Calculated properties

Compound	Space group	Case	Functional	Result
N4 Nb3 Ta1	Cm, monoclinic	neutral N monovacancy (next to 4 Nb and 2 Ta), 24-atom cell, from the pure elements	PBEsol	energy of formation 4.8 eV
In2 N3 Sc1(100)	Cmc2_1, orthorhombic	10.7 Å film	PBE	electron affinity 4.3 eV